formula  space group  case  theory  remark  result  experimental value
CGaGeNb  P3m1  -  PBEsol  -  N(E) within ~0.2 eV of E<sub>F</sub> 0.443 states/eV per atom  -
LiTaF3  P63/mmc  -0.8% uniaxial strain along [1-100]  r2SCAN  -  average volume per atom 17 Å³ per atom  -
cadmium gallium selenide (CdGa<sub>2</sub>Se<sub>4</sub>)  Fd-3m  -  PBE  -  calculated density 5.521 g/cm³; average nearest-neighbor distance ⟨d<sub>NN</sub>⟩ 2.640 angstrom; a-axis lattice constant 11.10 angstrom; mean distance d<sub>avg</sub> of the 6 nearest atoms from the Ga site 2.639 angstrom  CdGa2Se4 (defect chalcopyrite, I-4): density 5.32 g/cm³
AgLiNb<sub>2</sub>O<sub>6</sub>  R32  -  PET-OMat-S (machine-learned potential)  -  minimum optical phonon frequency ω<sub>min</sub> at the Γ point (imaginary modes negative) -192.2 cm-1  -
NbS<sub>8</sub>VW<sub>2</sub>  Pmm2  +0.8% (010) biaxial strain  PBE+D3(BJ)  -  a-axis lattice constant 3.216 angstrom; b 11.92 angstrom; length of lattice vector c 5.564 angstrom; calculated density 5.980 g/cm³; average nearest-neighbor distance ⟨d<sub>NN</sub>⟩ 2.399 angstrom; shortest S nearest-neighbour distance 2.368 angstrom  -
HfReS<sub>3</sub>Se  P3m1  -  PBE+D3(BJ)  -  formation energy from the elements -0.8 eV/atom  -
CoNi<sub>3</sub>Si<sub>4</sub>  Pm  +1.5% (010) biaxial strain  PBEsol  -  N(E) within ~0.2 eV of E<sub>F</sub> 0.287 states/eV per atom; strain energy 1.218 meV per atom; mean in-plane stress σ<sub>∥</sub> (positive = tensile) 1.279 GPa  -
C<sub>2</sub>TaTi  P4/mmm  -  optB86b-vdW  -  formation energy from the elements -0.9 eV/atom  -
TaNb3P4  C2  +1.5% uniaxial strain along [100]  HSE06  -  calculated band gap E<sub>g</sub> 0.0 eV  -
KO<sub>5</sub>V<sub>2</sub>  Pmmn  -  PBE+U  -  formation energy from the elements -2.4 eV/atom  -
KLiTe  P4/nmm  +1.5% (001) biaxial strain  HSEsol  -  calculated lowest direct bandgap 3.245 eV  -
ordered PbS<sub>0.5</sub>Se<sub>0.5</sub>  -  2D form, -2% in-plane uniaxial strain perpendicular to the shortest lattice vector  PBEsol  doubtful  VBM depth below vacuum 4.2 eV  -
Pb<sub>5</sub>Se<sub>6</sub>Sn  P2/m  -0.8% (010) biaxial strain  PET-OMat-S (machine-learned potential)  -  strain energy 0.889 meV per atom; mean in-plane stress σ<sub>∥</sub> (positive = tensile) -0.625 GPa  -
NiPdSn8  C222  -  vdW-DF-cx  doubtful: the k-mesh, or the interpolation on it, may be too coarse  N(E) within ~0.2 eV of E<sub>F</sub> 0.360 states/eV per atom  -
iron(II) iodide (FeI<sub>2</sub>)  -  2D form, under an in-plane biaxial strain of +1.2%  PW91  -  net magnetization 1.3 μB/atom  -
CdHg4ZnTe6  Cm  -  r2SCAN  -  formation energy from the elements -0.3 eV/atom  -
ordered Mg<sub>0.25</sub>Hg<sub>0.75</sub>Te  Cm  -  PBEsol  -  calculated density 6.851 g/cm³; average nearest-neighbor distance ⟨d<sub>NN</sub>⟩ 2.809 angstrom; a-axis lattice constant 17.03 angstrom; b 4.604 angstrom; length of lattice vector c 7.944 angstrom; ∠(a, c) of the conventional cell 117.8 degrees  -
B<sub>2</sub>C<sub>2</sub>Cd<sub>3</sub>Si<sub>3</sub>  P-6m2  -  PET-MAD-S 1.6 (machine-learned potential)  -  formation energy from the elements 0.8 eV/atom  -
BaPbZrSnO6  Pmm2  -  r2SCAN  -  average electron effective mass 0.46 mₑ  -
CuAu-ordered In<sub>0.5</sub>Ga<sub>0.5</sub>Sb  -  -  optB86b-vdW  -  average volume per atom 32 Å³ per atom  -
Si<sub>2</sub>Sn  Fm-3m  -  PET-OMat-S (machine-learned potential)  -  average volume per atom 24 Å³ per atom  -
Al2ZrO5  Cmcm  +3% biaxial strain in the (001) plane, other dimensions held  r2SCAN  -  average nearest-neighbor distance ⟨d<sub>NN</sub>⟩ 1.927 angstrom; shortest Al nearest-neighbour distance 1.856 angstrom; longest Al bond length in the first coordination shell 2.273 angstrom  -
ordered Si<sub>0.5</sub>Ge<sub>0.5</sub>  I-4m2  -  PET-OMat-S (machine-learned potential)  -  average volume per atom 17 Å³ per atom  -
ordered InSe<sub>0.75</sub>S<sub>0.25</sub>  -  2D form, under an in-plane biaxial strain of +1.6%  PBE  doubtful  VBM depth below vacuum 5.9 eV  -